Calculated properties

Formula	System	Method	Remark	Result
Cl interstitial in amorphous In-Ga-O (In:Ga = 1:1)	at a site where it rests at charge -1 as a chloride ion, with Cl bonded to In at 2.63 Å, In at 2.67 Å, Ga at 2.70 Å, Fermi level at the conduction band minimum, against ½Cl2	HISS	a learned potential made the glass; not checked against measurements; one site in one model	E_form, charge state -1 -1.43 eV
F interstitial in amorphous In-Ga-O (In:Ga = 3:1)	site of a threefold-coordinated fluoride anion at charge -1, F bound to Ga at 2.05 and 2.07 Å and In at 2.19 Å, EF at the bottom of the conduction band, ½F2 reference	HISS	a learned potential made the glass; not checked against measurements; one site in one model	E_form, charge state -1 -2.96 eV
CH2C(C)CCH adsorbed on Ru/Si-terminated CsCl-type RuSi(110)	-	r2SCAN+rVV10//rev-vdW-DF2	the same calculation in rev-vdW-DF2 missed its lab check	E_f (vs. CH4(g), H2(g)) 8.07 eV
N on O's site in amorphous In-Ga-Zn oxide (In:Ga:Zn = 4:1:1)	at an O site originally bonded to In at 2.12 Å, In at 2.15 Å, In at 2.17 Å, In at 2.20 Å, Fermi level at the conduction band minimum, against ½N2 and ½O2	DFT-HSE06	a learned potential made the glass; not checked against measurements, and a related check on crystals missed; one site in one model	E_form, charge state +1 5.41 eV; E_form, charge state -1 4.16 eV
O2 molecule at an interstitial site in amorphous InGaZnO with an In:Ga:Zn ratio of 1:1:2	EF = E_CBM, with respect to O2(g), site bordering a void, geometry at charge 0: spin-triplet O2, both O atoms without metal bonds	DFT-HSE06	a learned potential made the glass; not checked against measurements, and a related check on crystals missed; without dispersion; one site in one model; includes a lasting rearrangement of the glass	E_form, charge state -2 -0.74 eV
CCHCHCHC adsorbate on Ir(111)	-	RPBE//rev-vdW-DF2	the same calculation in rev-vdW-DF2 missed its lab check	E_f (vs. CH4(g), H2(g)) 6.04 eV
CHCHCHCHCHO adsorbate on Ru(0001)	-	optB88-vdW//rev-vdW-DF2	the same calculation in rev-vdW-DF2 missed its lab check	ΔE_form with CH4, H2O and H2 gases as the energy reference 4.01 eV
F interstitial in amorphous In-Ga-Zn-O (In:Ga:Zn = 10:1:1)	fluoride bridging three In atoms when the charge is -1, In–F bonds 2.19 Å, 2.28 Å and 2.32 Å long, EF at the conduction band bottom, F chemical potential taken from ½F2	DFT-HSE06	a learned potential made the glass; not checked against measurements; one site in one model	E_form, charge state -1 -2.31 eV
AlCl3F adspecies on the Al termination of RuAl(100)	-	rev-vdW-DF2	this method missed its lab check	ΔE_form (ref. Al(s), HCl(g), HF(g), H2(g)) -7.96 eV
SiH(CH3)2 adsorbed on Co(0001)	-	RPBE//rev-vdW-DF2	the same calculation in rev-vdW-DF2 missed its lab check	ΔE_form with CH4, SiH4 and H2 gases as the energy reference 0.10 eV
O interstitial in amorphous In-Ga-Zn-O (In:Ga:Zn = 2:1:2)	at a site where it rests at charge 0 as a peroxide ion, with O bonded to Zn at 2.10 Å, In at 2.20 Å, In at 2.21 Å, and O bonded to In at 2.28 Å, In at 2.41 Å, In at 2.51 Å, Fermi level at the conduction band minimum, against ½O2	DD-PBE0	a learned potential made the glass; not checked against measurements, and a related check on crystals missed; a single hole may be bound too weakly; one site in one model	E_form, charge state -1 0.34 eV
Ta(CO) adsorbed on Al-terminated Al3Ta(110)	-	rev-vdW-DF2	this method missed its lab check	ΔE_form (ref. Ta(s), CH4(g), H2O(g), H2(g)) 2.73 eV
cyclo[C(C)CCHCHCH] adsorbed on Rh(111)	-	RPBE//rev-vdW-DF2	the same calculation in rev-vdW-DF2 missed its lab check	E_f (vs. CH4(g), H2(g)) 8.72 eV
COOH adsorbate on Mo(321)	-	r2SCAN+rVV10//rev-vdW-DF2	the same calculation in rev-vdW-DF2 missed its lab check	ΔE_form with H2O, CH4 and H2 gases as the energy reference 0.41 eV
Hf(HI)NI2 adsorbed on Hf/N-terminated HfN(100)	-	RPBE//rev-vdW-DF2	the same calculation in rev-vdW-DF2 missed its lab check	ΔE_form (ref. Hf(s), HI(g), NH3(g), H2(g)) -4.09 eV
interstitial C near the interface of SiO2 on 4H-SiC(11-20)	0.9 Å into the amorphous SiO2 from interface 1, bonded to 1 C + 1 O at charge +2, bonded to 1 O at charge -2, Fermi level at the VBM of 4H-SiC, against graphite	DFT-HSE06	one site in one model; not checked against measurements	E_form(q = +2) 0.34 eV
F interstitial in amorphous In-Zn-O (In:Zn = 1:3)	site occupied as fluoride at defect charge -1, F bound 2.02 Å from Zn and 2.19 Å from In, electron chemical potential at the CBM, ½F2 reference state	DD-PBE0	a learned potential made the glass; not checked against measurements; one site in one model	E_form, charge state -1 -3.14 eV
interstitial Cl in amorphous In-Ga-Zn oxide (In:Ga:Zn = 2:3:1)	at a site where it rests at charge -1 as a chloride ion, with Cl bonded to In at 2.62 Å, Ga at 2.66 Å, In at 2.69 Å, In at 2.72 Å, Fermi level at the conduction band minimum, against ½Cl2	DFT-HSE06	a learned potential made the glass; not checked against measurements; one site in one model	E_form, charge state -1 -0.95 eV
peroxide O-O bond arising from self-trapping of holes (net charge +2) in low-density InGaZnO4 glass (ρ = 4.75 g·cm⁻³)	within a few angstroms of one oxygen site at the valence band top, originally bonded to zinc at 1.87 Å and indium at 2.08 and 2.10 Å, Fermi level at the conduction band bottom, relative to the film without the defect	HSE06 (relaxed in HSE06)	a learned potential made the glass; not checked against measurements, and a related check on crystals missed; one site in one model	E_form, charge state +2 3.77 eV
CCCCC adspecies on the Si termination of CoSi2(111)	-	optB88-vdW//rev-vdW-DF2	the same calculation in rev-vdW-DF2 missed its lab check; the surface itself rearranges	E_f (vs. CH4(g), H2(g)) 9.63 eV
CH2CC adsorbed on RhSi(011) (MnP type, b < a < c setting) with Si termination	-	RPBE//rev-vdW-DF2	the same calculation in rev-vdW-DF2 missed its lab check	E_f (vs. CH4(g), H2(g)) 5.65 eV
single Cl-for-O substitution in amorphous-phase Ga2O3	mean over 4 sites with 1 Ga around the defect's anion, Fermi level at the conduction band minimum, against ½Cl2 and ½O2	DFT-HSE06	a learned potential made the glass; not checked against measurements	E_form, charge state -1 3.21 eV
cyclo[CH(SiH)CHCHCHCH] adsorbed on Ni/Si-terminated NiSi(010) (axes b < a < c)	-	optB88-vdW//rev-vdW-DF2	the same calculation in rev-vdW-DF2 missed its lab check	ΔE_form with SiH4, CH4 and H2 gases as the energy reference 3.71 eV
Al-terminated θ-CuAl2(001) with adsorbed cyclo[CCHCH2CHCHCHCHCH]	-	optB88-vdW//rev-vdW-DF2	the same calculation in rev-vdW-DF2 missed its lab check	E_f (vs. CH4(g), H2(g)) 8.34 eV
SiH2Cl adsorbed on Si-terminated tetragonal MoSi2(112) precovered with 12.1 O per nm²	1.24 nm² cell	optB88-vdW//rev-vdW-DF2	the same calculation in rev-vdW-DF2 missed its lab check on clean surfaces; the surface itself rearranges; the layer has a lower arrangement that the search missed; may include a further rebuilding of the surface	ΔE_form with SiH4, HCl and H2 gases as the energy reference -1.27 eV
Mo adatom on Si-terminated Mo5Si3(110)	-	optB88-vdW//rev-vdW-DF2	the same calculation in rev-vdW-DF2 missed its lab check	ΔEf (reference: Mo(s)) 1.60 eV
Ti(CH3NCH2)(N(CH3)2)2Cp adsorbed on Si-terminated C54-TiSi2(111)	-	RPBE//rev-vdW-DF2	the same calculation in rev-vdW-DF2 missed its lab check	ΔE_form (ref. Ti(s), CH4(g), NH3(g), H2(g)) 12.75 eV
Mo(NH3)Br4* on the Mo/N-terminated β-Mo2N(001) surface	-	rev-vdW-DF2	this method missed its lab check	ΔE_form (ref. Mo(s), HBr(g), NH3(g), H2(g)) -7.82 eV
V_N defect in the interface region of Si4O5N2 on Si(001)	3.4 Å into the a-Si4O5N2 layer from interface 1, bonded to 3 Si, EF at EV(Si), reference: N2 molecules	DFT-HSE06	one site in one model; not checked against measurements	E_form(q = 0) 3.45 eV; E_form(q = -1) 4.52 eV
Al(C2H5)Cl adsorbed on Al/Ir-terminated IrAl(110)	-	RPBE//rev-vdW-DF2	the same calculation in rev-vdW-DF2 missed its lab check	ΔE_form (ref. Al(s), CH4(g), HCl(g), H2(g)) -0.75 eV
interstitial H near the interface of SiO2 on Si(001) under 1.5% biaxial compression	0.5 Å into the amorphous SiO2 from interface 1, bonded to 1 Si at charge +1, bonded to 1 Si at charge -1, Fermi level at the VBM of Si, against H2 molecules	DFT-HSE06	one site in one model; a lower state of another sort isn't counted; not checked against measurements	E_form(q = -1) 2.06 eV
SiH2CH2CHCH2 adsorbate on the Co/Si-terminated CoSi(100) facet	-	rev-vdW-DF2	this method missed its lab check	ΔE_form with CH4, SiH4 and H2 gases as the energy reference 0.55 eV